DFT results

Compound, Case, Functional, Remark, Energy of the conduction valley at 0.21 of the way from Γ to Z relative to the band edge (undoped host) [eV], Change on doping in the energy of the conduction valley at 0.21 of the way from Γ to Z relative to the band edge [eV], Energy of the conduction valley at R relative to the band edge (undoped host) [eV], Change on doping in the energy of the conduction valley at R relative to the band edge [eV]
P-4m2 InAlP2 with 3.4×10²⁰ Be atoms/cm³ occupying 3.12% of the In positions, "ordered alloy, periodic array of neutral dopants, at the undoped r2SCAN lattice, no spin-orbit coupling", TASK on r²SCAN geometries, not checked against measurements, 0.109, -0.014, 0.103, -0.011